Calculated properties

Task: estimate the LDA result for the (100) facet of Mg3Si2 (P43212) (10.4 Å thick).
Answer: vacuum work function 3.79 eV

Q: What does PBEsol give for the (001) facet of Mn2VS4 (C2/m) (10.4 Å thick)?
A: The vacuum work function is 5.21 eV.

Task: estimate the OFR2 result for the (001) facet of ScAlGe (I4/mmm) (13.7 Å thick).
Answer: vacuum work function 3.40 eV

Task: estimate the LDA result for a (111)-oriented slab of VRu3 (slab thickness of about 9 Å).
Answer: vacuum work function 5.05 eV

Q: What does r²SCAN give for the (11-20) facet of MnFePdNi (P3m1) (3.8 Å thick)?
A: The vacuum work function is 4.06 eV.

Q: What does r2SCAN+D3(BJ)-ATM+SOC give for the (10-10) facet of La6GaSb2 (P-62m) (7.4 Å thick)?
A: The vacuum work function is 2.65 eV.

Task: estimate the optPBE-vdW result for the (111) facet of Sc6Al2O (Fm-3m) (20.2 Å thick).
Answer: vacuum work function 3.96 eV

Task: estimate the r2SCAN+rVV10+SOC result for the (010) facet of La2AlSi (Pmc21) (18.2 Å thick).
Answer: vacuum work function 3.43 eV